Within r²SCAN, Ba2ScGaSnO3 (P4/nmm) is found to have an E_form of -2.43 eV/atom.
Cu8As3Se (Pmma) was studied in r²SCAN, where its density ρ equals 7.93 g/cm³, its energy relative to competing phases equals 50 meV atom⁻¹, its atomization energy per atom equals 3.52 eV/atom and its DOS at EF equals 0.31 per eV per atom.
Within r²SCAN+rVV10, the (111) surface of AgReTe4 (P21/c) is found to have an E_surf of 0.74 J/m².
Ca24Mg7PtO32 (C2/m) was studied in PBE0, where its max. atomic moment equals 1.27 μB and its saturation magnetization equals 0.03 T.
Pd3S2 (R32) was studied in r²SCAN (remark: with most of the surface rearranged), where its equilibrium crystal shape (ECS) elongation equals 1.05, its flatness of the minimum-surface-energy crystal shape equals 1, its percentage of total facet area from the dominant form in the equilibrium morphology equals 51 %, its Wulff-averaged surface energy equals 0.60 J/m², its nanoparticle formation energy (size 5 nm) equals -0.195 eV/atom and its ECS sphericity equals 0.95.
ReGaSi (P4/nmm) was studied in r²SCAN, where its bulk modulus B equals 221 GPa.
Mg2ZnO3 (Cmcm) was studied in HSE06, where its computed smallest direct gap equals 5.27 eV.
Zr3TeO8 (Pca21) was studied in G0W0@r²SCAN (with r²SCAN's spin-orbit coupling added), where its computed lowest direct energy gap at the G0W0 level including spin–orbit interaction equals 4.42 eV and its computed energy difference between the lowest direct and fundamental quasiparticle gaps (G₀W₀ including spin–orbit coupling) equals 0.00 eV.
the Pd2PtSe (001) surface (Cmcm) (slab: large) was studied in r²SCAN, where its DFT-r2SCAN adsorption energy of atomic oxygen equals 1.43 eV, its DFT-r2SCAN OH adsorption energy equals 0.54 eV and its atomic oxygen adsorption energy minus OH adsorption energy from the r²SCAN meta-GGA equals 0.89 eV.
Nb5Ru3 (Im-3m) was studied in r²SCAN, where its mean atomic volume equals 16.2 Å³/atom.
ZrW2O6 (P21/c) was studied in r²SCAN, where its density ρ equals 8.76 g/cm³, its energy relative to competing phases equals 42 meV atom⁻¹, its atomization energy per atom equals 6.90 eV/atom and its DOS at EF equals 0.11 per eV per atom.
ordered ZrGe0.75Si1.25 (Amm2) was studied in r²SCAN, where its E_form equals -0.63 eV/atom.
The (210) surface of BSb (F-43m) was studied in r²SCAN (remark: may be polar), where its E_surf equals 1.31 J/m².
RbSc3O5 (Cmcm) was studied in r²SCAN, where its bulk modulus B equals 88 GPa.
Within r²SCAN+rVV10, ordered In0.5Ga0.5Te (P63mc) is found to have a mean atomic volume of 32.9 Å³/atom.
Within r²SCAN, NiIrSi (F-43m) (remark: −0.92 eV on another face) is found to have a DFT-r2SCAN adsorption energy of atomic hydrogen of -0.56 eV.
Within r²SCAN, NdNi4B (Imma) is found to have an E_form of -0.40 eV/atom.
Within r²SCAN, NiTa3S6 (P6322) is found to have a mean atomic volume of 17.3 Å³/atom.
β-NaFeO2-type cadmium germanium nitride was studied in r²SCANh, where its computed smallest direct gap equals 2.18 eV, its computed band gap including spin-orbit coupling equals 2.18 eV, its density ρ equals 6.80 g/cm³ and its energy relative to competing phases equals -3 meV atom⁻¹.
NaBiTiO4 (P21/c) was studied in r²SCAN+rVV10, where its effective mass of electrons equals 1.41 m0.
Within r²SCAN, LaAu3O6 (C2/c) is found to have a density ρ of 9.40 g/cm³, an energy relative to competing phases of -19 meV atom⁻¹ and an atomization energy per atom of 4.26 eV/atom.
Rb12Zn17GeS24 (C2) was studied in r²SCAN, where its E_form equals -1.12 eV/atom.
Within r²SCAN+rVV10, LiBaMgGaSiN4 (I-4) is found to have a computed smallest direct gap of 2.13 eV.
Within RPBE, the Ni2Pt7 (2-1-11) surface (P-31m) is found to have an E_surf of 1.34 J/m².